Li2ZrF6 (P-31m) was studied in HSEsol, where its ω_max(Γ) with LO-TO splitting equals 643 cm-1. In the lab, CsCl (Pm-3m) shows a zone-centre LO phonon of 165 cm⁻¹ (CsCl type, infrared reflectivity oscillator fit). Within HSE06+D3, B2 cesium chloride is found to have an ω_max(Γ) with LO-TO splitting of 164 cm-1 and a longitudinal optical phonon frequency at the Γ point of 164 cm-1.